Simulation summary

## W (110), bare, reaction Hf(NMe2)4 → Hf(NMe2)3* + NMe2* (Hf(NMe2)4 = tetrakis(dimethylamido)hafnium) at a full inhibitor layer of butanal (bound by butanal → C4H7O* + ½ H2; 4.0 per nm²), surface cell area 1.48 nm²
optB88-vdW//r2SCAN+rVV10 results
remark: not checked against measurements; the inhibitors move aside, over an unknown barrier
reaction energy to the adsorbed products, relative to the separated reactants: 0.23 eV

## oxidative attack of H₂SO₅ on the Si–Si bond of Si(SiH₃)(OH)₂–SiH₃ (a cluster representing silicon) in water, 3 more explicit waters, c(etchant) = 1 mol/L, etchant preassembled, oxidation in one step
ωB97M-V/C-PCM//B3LYP-D4 results
remark: this method missed its lab check; the change with temperature is unreliable; B3LYP-D4 and ωB97M-V disagree, so the saddle may be misplaced
base-10 logarithm of the per-bond Eyring rate in s⁻¹ at 80 °C and a pre-associated etchant concentration of 1 mol L⁻¹: -6.7
base-10 logarithm of the per-bond Eyring rate in s⁻¹ at 130 °C and a pre-associated etchant concentration of 1 mol L⁻¹: -5.5

## Ru (P6₃/mmc, hexagonal), freestanding 0.41 nm (112̄0) film, 3 monolayers, 300 K, transport along [0001]
r²SCAN results
remark: not checked against measurements; magnetic here, unlike the bulk, perhaps spuriously; functionals differ widely on its moments; very sensitive to the Fermi level
ballistic conductance per width G/W at -0.2 eV relative to the Fermi level: 5.42 G₀/nm
ballistic conductance per width G/W at -0.1 eV relative to the Fermi level: 4.33 G₀/nm
ballistic conductance per width G/W at +0.1 eV relative to the Fermi level: 5.66 G₀/nm
ballistic conductance per width G/W at +0.2 eV relative to the Fermi level: 7.35 G₀/nm

## surface reaction CH₂CHCH₂(ads) + O(ads) → CH₂CCH₂(ads) + OH(ads) on Ir(211)
RPBE//rev-vdW-DF2 results
remark: a much lower path may exist
activation energy Ea (reference: reactants adsorbed separately): 2.63 eV

## methylated amorphous SiO₂ with 2.8 × 10¹⁴ Si-CH₃/cm² and 1.4 × 10¹⁴ OH/cm² (SiOCH model), reaction O-H* + MoO2Cl2 → O-MoO2Cl* + HCl at a full inhibitor layer of (dimethylamino)trimethylsilane (bound by SiMe3(NMe2) + H* → SiC3H9* + C2H7N; 0.7 per nm²), 1.45 nm² slab cell, gas phase at 10 Pa
transition-state theory on r2SCAN+rVV10 results
remark: not checked against measurements; one patch of a glass that a learned potential made; the slab may have a lower form; with estimated vibrations
base-10 logarithm of the product desorption rate constant in s⁻¹ at 400 °C: 13.0
log10 of the fraction of impinging molecules that react at 400 °C: -8.8

## 4H-CSi, iridium-on-carbon substitution, 4H structure, k site of the C sublattice, defect charge +1
r²SCAN results
minimum principal value of the onsite force-constant tensor Φii of the iridium atom: 29.7 eV/Å²
intermediate principal on-site spring constant k_mid of iridium: 29.7 eV/Å²
largest eigenvalue of the on-site force-constant matrix of Ir: 29.8 eV/Å²

## unmodified TiN (100) surface, ordered monolayer of the phosphonic acid C4H11O3P (R-PO(OH)2 → RPO3H* + ½ H2, R = butyl), surface density 4.48 molecules per nm², 2 in each cell
BEEF-vdW on rev-vdW-DF2 geometries results
remark: not checked against measurements
reaction energy per molecule relative to the uncoated surface and gas-phase molecules (negative = favorable): -2.83 eV
φ (uncoated substrate): 3.14 eV

## amorphous InGaZnO4, Ga atom (neighbours O at 1.84, 1.86, 1.88 and 1.88 Å; nearest metal In at 2.93 Å; 2.84 Å from the defect) at interstitial H (charge +1; as a hydroxyl; nearest metals Ga at 2.5 Å, Zn at 2.5 Å, Zn at 2.7 Å, Ga at 2.7 Å and Ga at 2.8 Å)
r²SCAN results
remark: not checked against measurements; a learned potential made the glass; includes a lasting rearrangement of the glass; without the cell's charged background, about 0.2 eV higher per unit of positive charge; with the core hole its sign may differ
Ga 1s binding energy shift in the initial-state approximation, relative to the Ga mean in the pristine film: 0.63 eV
initial-state Ga 1s core-level binding energy shift relative to the same atom in the defect-free structure: 0.47 eV